compound	system	functional	remark	distance from Si to its nearest bonded Ni neighbour [Å]	longest Si-Ni bond distance [Å]	silicon–silicon bond length [Å]	silicon–chlorine bond distance to the adsorbate [Å]	silicon–tantalum bond distance to the adsorbate [Å]
clean NiSi(010) slab (Miller indices referred to the Pnma cell with b shortest)	surface Si atom (bonded to 4 Ni and Si, and to Cl and Ta of the adsorbate; level with the adsorbate-free surface's top heavy atom) beside intact adsorbed TaCl5, coverage 0.89 per nm²	r2SCAN+rVV10	the thin slab distorts; the surface is metastable, as it has a lower form; at best metastable, as a reacted form is lower	2.32	2.41	2.49	2.18	3.10